{"formula": "tetragonal RbHI2", "sg": "No. 140", "xc": "DFT (PBEsol)", "E_f [eV per atom]": -0.94}